DFT results

LDA+U gives NiO2F2 [P-1] (remark: doubtful) a mean electron effective mass of 2.91 m_e.

r2SCAN predicts that Ca2OBrI [C2/m, no. 12] has a mean electron effective mass of 0.89 m_e.

r2SCAN predicts that CdNiC2O6 [R-3, no. 148] (remark: doubtful) has a mean electron effective mass of 6.62 m_e.

SOGGA predicts that the hafnium tin lead oxide Hf2SnPbO8 [C2, no. 5] has a mean electron effective mass of 0.40 m_e.